DFT results

tungsten tetraboride (P63/mmc) by DFT-r2SCAN → modulus of elasticity in shear 230 GPa, modulus of elasticity in tension 552 GPa
NiAl2(P2S6)S2 (C2/m) by r2SCAN+rVV10 → modulus of elasticity in shear 21 GPa, modulus of elasticity in tension 52 GPa
Cu2OsSbO6 (R-3) by r2SCAN+U → modulus of elasticity in shear 83 GPa, modulus of elasticity in tension 219 GPa
delafossite copper scandium oxide (R-3m) by DFT-r2SCAN → modulus of elasticity in shear 49 GPa, modulus of elasticity in tension 133 GPa
CuAlBPN4 (I-4) by DFT-r2SCAN → modulus of elasticity in shear 162 GPa, modulus of elasticity in tension 405 GPa
Hf10MnSb5 (I422) by DFT-r2SCAN → modulus of elasticity in shear 61 GPa, modulus of elasticity in tension 157 GPa
Ba4CoO4S (P3m1) by DFT-r2SCAN → modulus of elasticity in shear 22 GPa, modulus of elasticity in tension 60 GPa
trivanadium pentoxide (Cmcm) by r2SCAN+U → modulus of elasticity in shear 78 GPa, modulus of elasticity in tension 206 GPa
Ti9Mo3Al4 (P4/mmm) by DFT-r2SCAN → modulus of elasticity in shear 61.4 GPa, modulus of elasticity in tension 161 GPa
Ca4Cu2Fe2O9 (Pmc21) by r2SCAN+U → modulus of elasticity in shear 57 GPa, modulus of elasticity in tension 151 GPa
Nb11MoSb4 (P-4m2) by DFT-r2SCAN → modulus of elasticity in shear 94 GPa, modulus of elasticity in tension 241 GPa
CaY2S4 (P2/m) by r2SCAN+rVV10 → modulus of elasticity in shear 37 GPa, modulus of elasticity in tension 91 GPa